First-principles data

According to r2SCAN meta-GGA, the strontium hafnium arsenide SrHf₃As₄ (space group P6₃/mmc, hexagonal) has a worst-axis ρ_0λ of 40.2 ×10⁻¹⁶ Ω m².
According to r2SCAN meta-GGA, intermetallic YHfSn (space group P4/nmm, tetragonal) has a worst-axis ρ_0λ of 69.6 ×10⁻¹⁶ Ω m² and a degree of transport spin polarisation of 2 %.
According to r2SCAN meta-GGA, intermetallic Sc₅CuAg₄ (space group P4/mmm, tetragonal) has a worst-axis ρ_0λ of 12.9 ×10⁻¹⁶ Ω m².
According to r2SCAN meta-GGA, intermetallic LaY₃Au₄ (space group R-3m, rhombohedral) has a worst-axis ρ_0λ of 17.2 ×10⁻¹⁶ Ω m².
At the r2SCAN meta-GGA level, Pd2Pt8Zn (space group C2/m) shows a worst-axis ρ_0λ of 13.2 ×10⁻¹⁶ Ω m².
According to r2SCAN meta-GGA, intermetallic ZrRh₆Ga₅ (space group Cmmm, orthorhombic) has a worst-axis ρ_0λ of 36.1 ×10⁻¹⁶ Ω m².
According to r2SCAN meta-GGA, intermetallic Sc₂Co₃Pt (space group R-3m, rhombohedral) has a worst-axis ρ_0λ of 22.0 ×10⁻¹⁶ Ω m² and a degree of transport spin polarisation of 41 %.
At the r2SCAN+rVV10 level, the calcium lanthanum zinc nitride CaLa₂ZnN (space group P4/mmm, tetragonal) shows a worst-axis ρ_0λ of 15.8 ×10⁻¹⁶ Ω m².
According to r2SCAN meta-GGA, the palladium tin germanide Pd₆Sn₂Ge (space group P-62m, hexagonal) has a worst-axis ρ_0λ of 21.0 ×10⁻¹⁶ Ω m².
At the r2SCAN meta-GGA level, AlB2-type MoB₂ shows a worst-axis ρ_0λ of 5.51 ×10⁻¹⁶ Ω m².
At the r2SCAN meta-GGA level, intermetallic Y₂Pd₃AuAl₄ (space group P-4m2, tetragonal) shows a worst-axis ρ_0λ of 16.0 ×10⁻¹⁶ Ω m².
According to r2SCAN meta-GGA, intermetallic Sc₃ZnGa (space group Cmcm, orthorhombic) has a worst-axis ρ_0λ of 53.1 ×10⁻¹⁶ Ω m² and a degree of transport spin polarisation of -6 %.